DFT results

- S4Sn3Te4W (space group #187), lattice fixed to that of WMo3S4Te4: rev-vdW-DF2 density of states within about 0.4 eV of the Fermi energy 0.449 states/eV per atom
- Mo2S8TaZr (space group #25): r2SCAN+rVV10 density of states within about 0.4 eV of the Fermi energy 0.469 states/eV per atom
- Fe3CuPtNi7 (space group Pmmm): r2SCAN density of states within about 0.4 eV of the Fermi energy 0.620 states/eV per atom, spin polarisation of the electronic states near the Fermi level -55.21 %, Hill-averaged shear modulus GH 94.48 GPa, modulus of elasticity (Hill average) 246.2 GPa, largest single-site spin moment (m_max) 3.294 Bohr magnetons, Poisson's ratio νH in the Hill approximation 0.303
- C3Ge4Si5 (space group #156), +1.6% biaxial strain parallel to (0001), zero out-of-plane strain: LAK density of states within about 0.4 eV of the Fermi energy 0.066 states/eV per atom
- W6CoPtNi4 (space group Amm2), -3% biaxial strain in the (100) plane: LDA density of states within about 0.4 eV of the Fermi energy 0.803 states/eV per atom
- Hf3NiRu2 (space group #123): AM05 density of states within about 0.4 eV of the Fermi energy 0.642 states/eV per atom
- CrZn12 (space group Im-3): LDA (VWN) (remark: not the ground state) density of states within about 0.4 eV of the Fermi energy 0.434 states/eV per atom, spin polarisation of the electronic states near the Fermi level 0.23 %, largest single-site spin moment (m_max) 2.255 Bohr magnetons
- La4PS7 (space group #115): HSE06 density of states within about 0.4 eV of the Fermi energy 0.140 states/eV per atom